Calculated properties

According to r2SCAN, an O atom (bonded to 1 Ga and 2 Zn; 3.90 Å from the defect) at interstitial H (charge -1; as a hydroxyl; nearest metals Zn at 2.2 Å, In at 2.4 Å, In at 2.6 Å, In at 2.7 Å and Ga at 3.0 Å) in non-crystalline In–Ga–Zn oxide with [In]:[Ga]:[Zn] = 3:1:2 (remark: such values missed their lab check; a learned potential made the glass; metals trap two of the electrons, and in HSE06 such forms are almost never as stable as charge +1) has a C_Q(¹⁷O) of 3.95 MHz and an asymmetry parameter of the nuclear quadrupole interaction of 0.34.
At the r2SCAN level, an O atom (bonded to 1 In, 1 Ga and 2 Zn; 3.84 Å from the defect) at interstitial H (charge -1; as a hydroxyl; nearest metals Zn at 2.3 Å, Ga at 2.5 Å, Zn at 2.8 Å, Ga at 2.9 Å and Ga at 3.2 Å) in InGaZnO4 with an amorphous structure (remark: such values missed their lab check; a learned potential made the glass; it may ionize in a larger cell; metals trap two of the electrons, and in HSE06 such forms are almost never as stable as charge +1; includes a lasting rearrangement of the glass) shows a C_Q(¹⁷O) of -1.83 MHz and an asymmetry parameter of the nuclear quadrupole interaction of 0.61.
According to LAK on r2SCAN geometries, an O atom (bonded to 2 In and 2 Zn at 1.97 to 2.30 Å) in amorphous In-Zn mixed oxide with a molar In-to-Zn ratio of 2:1 (defect-free, quenched sample 1) (remark: such values missed their lab check; a learned potential made the glass) has a C_Q(¹⁷O) of 3.17 MHz.
According to r2SCAN, an O atom (bonded to 3 In and 1 Ga at 1.82 to 2.48 Å) in amorphous In-Ga mixed oxide with a molar In-to-Ga ratio of 3:1 (defect-free, quenched sample 4) (remark: such values missed their lab check; a learned potential made the glass) has a C_Q(¹⁷O) of -3.43 MHz and an asymmetry parameter of the nuclear quadrupole interaction of 0.81.
At the r2SCAN level, an O atom (bonded to 2 In, 1 Ga and 1 Zn; to 2 In and 2 Zn without the defect; 2.77 Å from the defect) at interstitial H (charge -1; as a hydroxyl; nearest metals In at 2.7 Å, In at 2.8 Å, In at 2.9 Å, In at 3.0 Å and Zn at 3.1 Å) in non-crystalline In–Ga–Zn oxide with [In]:[Ga]:[Zn] = 3:1:1 (remark: such values missed their lab check; a learned potential made the glass; metals trap two of the electrons, and in HSE06 such forms are almost never as stable as charge +1; includes a lasting rearrangement of the glass) shows a C_Q(¹⁷O) of 4.19 MHz and an asymmetry parameter of the nuclear quadrupole interaction of 0.81.
According to HSE06 on r2SCAN geometries, an O atom (bonded to 1 Ga and 2 Zn at 1.82 to 1.94 Å) in non-crystalline In–Ga–Zn oxide with [In]:[Ga]:[Zn] = 1:3:6 (defect-free, quenched sample 4) (remark: such values missed their lab check; a learned potential made the glass) has a C_Q(¹⁷O) of 4.81 MHz.
At the r2SCAN level, an O atom (neighbours Ga at 1.85 Å (which has 3 O), Ga at 1.90 Å (4 O), In at 2.14 Å (5 O); 2.93 Å from the defect) at an O vacancy holding one H (charge -1; as H on metal; the missing O was bonded to 1 Ga and 3 Zn; nearest metals Ga at 1.7 Å, Zn at 2.0 Å, Zn at 2.5 Å, Zn at 2.6 Å and Zn at 3.3 Å) in non-crystalline In–Ga–Zn oxide with [In]:[Ga]:[Zn] = 1:1:4 (remark: such values missed their lab check; a learned potential made the glass; it may ionize in a larger cell; metals trap two of the electrons, and in HSE06 such forms are almost never as stable as charge +1; includes a lasting rearrangement of the glass) shows a C_Q(¹⁷O) of 5.07 MHz and an asymmetry parameter of the nuclear quadrupole interaction of 0.38.
At the HSE06 on r2SCAN geometries level, an O atom (bonded to 2 In and 1 Ga; 3.12 Å from the defect) at an O vacancy holding one H (charge -1; as H on metal; the missing O was bonded to 1 In and 2 Ga; nearest metals Ga at 1.8 Å, Ga at 1.8 Å, In at 2.1 Å, Ga at 3.6 Å and Ga at 3.6 Å) in non-crystalline In–Ga–Zn oxide with [In]:[Ga]:[Zn] = 2:3:1 (remark: such values missed their lab check; a learned potential made the glass; it may ionize in a larger cell; metals trap two of the electrons, and in HSE06 such forms are almost never as stable as charge +1) shows a C_Q(¹⁷O) of 5.85 MHz.
At the r2SCAN level, an O atom (bonded to 1 In, 1 Ga and 1 Zn; 2.87 Å from the defect) at interstitial H (charge +1; as a hydroxyl; nearest metals Ga at 2.5 Å, Ga at 2.6 Å, In at 2.9 Å, In at 3.3 Å and Zn at 3.5 Å) in amorphous In-Ga-Zn oxide (In:Ga:Zn = 1:3:2) (remark: such values missed their lab check; a learned potential made the glass) shows a C_Q(¹⁷O) of 5.47 MHz and an asymmetry parameter of the nuclear quadrupole interaction of 0.43.
According to r2SCAN with semicore states, an O atom (bonded to 1 In and 2 Ga at 1.84 to 2.17 Å) (the lower in coupling of 2 such) in amorphous In-Ga mixed oxide with a molar In-to-Ga ratio of 1:2 (defect-free, quenched sample 1) (remark: such values missed their lab check; a learned potential made the glass) has a C_Q(¹⁷O) of -5.69 MHz.
According to r2SCAN, an O atom (bonded to 3 In and 1 Zn at 2.04 to 2.15 Å) in amorphous In-Zn oxide (In:Zn = 1:1) (defect-free, quenched sample 1) (remark: such values missed their lab check; a learned potential made the glass) has a C_Q(¹⁷O) of 1.02 MHz and an asymmetry parameter of the nuclear quadrupole interaction of 0.79.
At the LAK on r2SCAN geometries level, an O atom (bonded to 4 Zn at 1.93 to 2.02 Å) in amorphous In-Zn oxide (In:Zn = 1:5) (defect-free, quenched sample 1) (remark: such values missed their lab check; a learned potential made the glass) shows a C_Q(¹⁷O) of 1.95 MHz.
According to r2SCAN, an O atom (bonded to 3 In at 2.05 to 2.09 Å) in In2O3 with an amorphous structure (defect-free, quenched sample 4) (remark: such values missed their lab check; a learned potential made the glass) has a C_Q(¹⁷O) of 4.45 MHz and an asymmetry parameter of the nuclear quadrupole interaction of 0.52.
At the r2SCAN level, an O atom (bonded to 3 Ga; 3.30 Å from the defect) at an O vacancy holding one H (charge -1; as H on metal; the missing O was bonded to 3 Ga; nearest metals Ga at 1.3 Å, Ga at 1.8 Å, Ga at 2.5 Å, Ga at 3.0 Å and Ga at 3.1 Å) in Ga2O3 with an amorphous structure (remark: such values missed their lab check; a learned potential made the glass; metals trap two of the electrons, and in HSE06 such forms are almost never as stable as charge +1) shows a C_Q(¹⁷O) of 5.21 MHz and an asymmetry parameter of the nuclear quadrupole interaction of 0.71.
At the HSE06 on r2SCAN geometries level, an O atom (bonded to 2 In and 1 Ga at 1.84 to 2.13 Å) in non-crystalline In–Ga–Zn oxide with [In]:[Ga]:[Zn] = 4:2:3 (defect-free, quenched sample 2) (remark: such values missed their lab check; a learned potential made the glass) shows a C_Q(¹⁷O) of 4.99 MHz.
According to LAK on r2SCAN geometries, an O atom (bonded to 2 In, 1 Ga and 1 Zn; 3.21 Å from the defect) at an O vacancy holding one H (charge +1; as H on metal; the missing O was bonded to 3 In and 1 Zn; nearest metals In at 1.9 Å, In at 2.5 Å, In at 2.5 Å, Zn at 2.6 Å and In at 3.3 Å) in non-crystalline In–Ga–Zn oxide with [In]:[Ga]:[Zn] = 5:1:3 (remark: such values missed their lab check; a learned potential made the glass; includes a lasting rearrangement of the glass) has a C_Q(¹⁷O) of -1.34 MHz.